Simulation summary

When ScNi2 (Fd-3m) is calculated with r2SCAN, the density of states within about 0.4 eV of the Fermi level is 0.768 states/eV per atom.

When a (010) slab of Au5Sc (C2/m, #12) (4.1 Å film) is calculated with r2SCAN, the work function is 4.7 eV.

We ran GAM on a (001) slab of Sn6Ni4Ca (I-42m, #121) (9.4 Å film) and found that its calculated band gap is 0.0 eV.

We ran PBEsol on CuAlW5Ti (Pmm2, #25) and found that its volume is 15 Å³/atom.